Calculated properties

monoclinic La6ZnAl3 (P2_1/m, No. 11) was studied in r2SCAN, where its n(La 5d) per atom summed over filled states equals 2.4, its occupied La 5d band centre relative to EF equals -1.48 eV, its n(La 4f) per atom summed over filled states equals 0.1, its occupied La 4f band centre relative to EF equals -0.90 eV, its n(Zn 3d) per atom summed over filled states equals 9.9 and its occupied Zn 3d band centre relative to EF equals -7.10 eV. Cs2MgMnH6 (P-3m1) was studied in r2SCAN, where its formation enthalpy equals -0.27 eV/atom. cubic MoCr4Pt (F-43m, No. 216) was studied in r2SCAN, where its atomic volume equals 12.7 A^3/atom. Within r2SCAN, rhombohedral Ti7Co6 (R-3m, No. 166) is found to have a bulk modulus of 161 GPa. CuPd2Se4 (Fd-3m) was studied in HSE06, where its calculated band gap Eg equals 0.00 eV. tetragonal NiZnGe (P4/nmm, No. 129) was studied in r2SCAN, where its formation enthalpy equals -0.16 eV/atom. tetragonal Cr8Rh (I4/mmm, No. 139) was studied in r2SCAN, where its mean Bader charge on chromium atoms equals 0.15 e and its mean Bader charge on rhodium atoms equals -1.22 e. orthorhombic ammonium pentazolate (Pcca, No. 54) was studied in r²SCAN+rVV10 shifted to the HSE06 gap, where its photon energy at which the direct absorption coefficient reaches 1 μm⁻¹ equals 7.51 eV, its calculated energy difference ΔE (absorption onset minus band gap) equals 0.34 eV, its photon energy at which the direct absorption coefficient reaches 10 μm⁻¹ equals 7.78 eV, its α_dir(589 nm) equals 0.00 per μm and its ideal solar cell efficiency for a 0.5 μm thick absorber with direct absorption only equals 0.0 %.